## orthorhombic AgCNS (No. 58), W_Ag, 1 in 8
DFT-PBEsol results
avg. dopant–NN distance: 1.908 Å
ΔV_atom/V_atom: 0.128 %